Simulation summary

When trichloro(cyclopentadienyl)hafnium adsorbed on a full inhibitor layer of aniline (bound by aniline → C6H6N* + ½ H2; 1.9 per nm²) on clean Ru(0001) (1.57 nm² cell) is calculated with optB88-vdW//r2SCAN+rVV10 (remark: not checked against measurements), the ΔE_ads for the molecularly adsorbed state (negative = stable) is -2.17 eV.
We ran RPBE//r2SCAN+rVV10 on benzenethiol adsorbed on clean W(110) (1.13 nm² cell) (remark: not checked against measurements) and found that its ΔE_ads for the molecularly adsorbed state (negative = stable) is -1.35 eV.